Calculated properties

Within PET-OMat-S+D3(BJ) (machine-learned potential), the hafnium zirconium sulfide Hf3ZrS8 (space group P2/m) is found to have an energy relative to the R-3m ordering of -0.137 meV per atom.
Within PBEsol, U2Rh2Sn (space group P4/mbm) (+4.5% biaxial strain in the (001) plane, other dimensions held) is found to have a magnetic moment per atom of 0.61 μ_B/atom.
the potassium dysprosium telluride KDyTe2 (space group R-3m) was studied in MACE-MPA-0 (machine-learned potential) (remark: without LO-TO splitting), where its ω_max(Γ) equals 142 cm^-1.
FeCo2Ni (space group P4/mmm) was studied in PET-OMat-S (machine-learned potential), where its E_form equals -0.03 eV atom⁻¹.
Within mBEEF, MnNi5 intermetallic (space group P-62m) ((0001) biaxial strain, ε = -1.5%) is found to have a density of states within about 0.2 eV of the Fermi energy of 0.750 states/eV per atom, a spin polarisation in the vicinity of the Fermi level of -60.27 % and a maximum spin magnetic moment on a single atom of 3.557 Bohr magnetons.
MoRu3Ni2 intermetallic (space group Amm2) (uniaxial strain ∥ [100]: +2%, transverse dimensions constant) was studied in HISS (remark: doubtful: the k-mesh, or the interpolation on it, may be too coarse), where its density of states within about 0.2 eV of the Fermi energy equals 0.668 states/eV per atom.
the sodium barium lanthanum bromide NaBaLaBr6 (space group P3) ((0001) biaxial strain, ε = +0.5%) was studied in HSE06+BSE (remark: doubtful), where its binding energy Eb of the lowest-energy direct exciton equals 0.976 eV, its optical gap (lowest bright exciton) equals 4.371 eV and its n_BSE(589 nm) equals 2.048.
Within PBEsol, the lead indium oxide Pb3In2O6 (space group I4/mmm) is found to have an electron effective mass m* of 0.45 m_e.
Hg5Se4Te (space group R3m) was studied in r²SCAN, where its a equals 4.436 angstrom, its length of lattice vector c equals 54.30 angstrom, its volumetric mass density equals 7.788 g/cc, its average nearest-neighbour interatomic distance equals 2.693 angstrom, its shortest Te nearest-neighbour distance equals 2.795 angstrom and its maximum first-shell Te–neighbour separation r_max equals 2.840 angstrom.
pyrite-type platinum pernitride ((001) plane strained biaxially by +1.6%, remaining dimensions unchanged) was studied in LDA (remark: doubtful), where its directional harmonic mean hole mass ⟨1/mh*⟩⁻¹ equals 0.235 m_e.
Within HSE06, Cr3W2 intermetallic (space group C2/m) is found to have a V/N of 13.2 Å^3/atom.
Within PET-MAD-S 1.6 (machine-learned potential), the strontium calcium molybdenum nitride SrCa2MoN4 (space group Pmn21) is found to have a V/N of 17.4 Å^3/atom.
Zr4O4TeS3 (space group I4mm) was studied in r²SCAN, where its theoretical minimum direct band gap equals 1.299 eV.
the manganese niobium oxide MnNbO3 (space group R-3c) (ferromagnetic (0001) planes stacked antiferromagnetically) was studied in BEEF-vdW, where its density of states within about 0.2 eV of the Fermi energy equals 0.671 states/eV per atom and its maximum spin magnetic moment on a single atom equals 4.334 Bohr magnetons.
Within MS0, Pt7Al intermetallic (space group Fm-3m) is found to have a V/N of 14.5 Å^3/atom.
Within PBEsol+SOC, CoW intermetallic (space group Pm-3m) (remark: not the ground state) is found to have a theoretical electronic band gap of 0.00 eV.